Formula; System; Method; S-H distance (bond that the reaction breaks) [Å]; S-H Mayer bond order (bond that the reaction breaks); Ir-S distance (bond that the reaction forms) [Å]; Ir-S Mayer bond order (bond that the reaction forms); Ir-H distance (bond that the reaction forms) [Å]; Ir-H Mayer bond order (bond that the reaction forms)
reactant complex of the gas-phase oxidative addition Ir(MeCp) + H2S → IrH(MeCp)(SH); spin triplet; ωB97X-D3(BJ); 1.35; 0.93; 2.27; 0.89; 2.99; 0.00